Calculated properties

An ultrathin sheet of Sn$_4$HfS$_9$Se was studied in DFT (PBEsol), where its CBM depth below vacuum equals 5.64 eV.
The (11$\bar{2}$0) facet of HgMgTe$_2$ (P3m1, no. 156) (4.6 Å thick film) was studied in r2SCAN meta-GGA, where its CBM depth below vacuum equals 3.34 eV.
The (100) facet of GaZn$_2$PN$_4$ (I$\bar{4}$, no. 82) (11.1 Å thick film) was studied in DFT-LDA, where its CBM depth below vacuum equals 5.71 eV.
Within r2SCAN meta-GGA, a sheet of AsP (P3m1) (2 layers) (remark: doubtful) is found to have a CBM depth below vacuum of 4.73 eV.
Within r2SCAN meta-GGA, the (010) facet of copper(II) molybdate-III (9.7 Å thick film) (remark: not the ground state) is found to have a CBM depth below vacuum of 6.21 eV.
An ultrathin sheet of Pt$_2$SSe$_3$ was studied in HSE06 hybrid DFT, where its CBM depth below vacuum equals 4.21 eV.
The (110) facet of chalcopyrite CdSiSb$_2$ (6.7 Å thick film) was studied in r2SCAN meta-GGA, where its CBM depth below vacuum equals 4.71 eV.
The (010) facet of AgLaCaTe$_3$ (P2$_1$/m, no. 11) (10.8 Å thick film) was studied in r2SCAN meta-GGA, where its CBM depth below vacuum equals 3.90 eV.
A neutral F vacancy defect (site 1 of 3) in a sheet of In$_3$SeF$_7$ (33-site supercell) was studied in r2SCAN meta-GGA (remark: doubtful), where its CBM depth below vacuum equals 4.31 eV.
The (100) facet of MnRbCs$_2$O$_4$ (Imm2, no. 44) (9.4 Å thick film) was studied in HISS, where its CBM depth below vacuum equals 1.61 eV.
The (001) facet of FeCa$_4$O$_5$ (I4/m, no. 87) (9.4 Å thick film) was studied in HSE06 hybrid DFT, where its CBM depth below vacuum equals 0.96 eV.
Within DFT (PBEsol), the (100) surface of BeCdSn2As4 (I-4) (11.6 Å film) is found to have a CBM depth below vacuum of 4.13 eV.
An ultrathin sheet of Te$_2$SeO$_7$ was studied in HSE06 hybrid DFT, where its CBM depth below vacuum equals 4.49 eV.
Within HSE06 hybrid DFT, SrGaAlSe4 (1 0 0) (P4/nbm, no. 125) (15.3 Å film) is found to have a CBM depth below vacuum of 3.70 eV.
Within HISS, the (110) facet of Sc$_4$SbBi$_3$ (P2/c, no. 13) (10.6 Å thick film) (remark: doubtful) is found to have a CBM depth below vacuum of 4.05 eV.
Within HISS, the (110) facet of Ba$_2$CdAsBi (Cmc2$_1$, no. 36) (9.1 Å thick film) is found to have a CBM depth below vacuum of 1.83 eV.